1. bilayer of GaSe-type GaInS2 (S-Ga-In-S from the bottom) on ZrS2 in AbC CbbC stacking, stacking listed bottom to top, anions in uppercase, layers strained to a common in-plane lattice constant: r²SCAN+rVV10 (remark: not checked against measurements) energy relative to AbC AccA stacking 71.69 meV per unit cell, interlayer separation measured between the facing planes of atoms 3.678 Å, electrostatic potential step Δφ across the slab (vacuum above minus below) -289.9 mV
2. bilayer of GaSe-type Ga2SSe (S-Ga-Ga-Se from the bottom) on HfS2 in AbC CbbC stacking, stacking listed bottom to top, anions in uppercase, layers strained to a common in-plane lattice constant: optB86b-vdW (remark: not checked against measurements; sensitive to the choice of valence shells) energy relative to AbC AccA stacking 68.92 meV per unit cell, interlayer separation measured between the facing planes of atoms 3.600 Å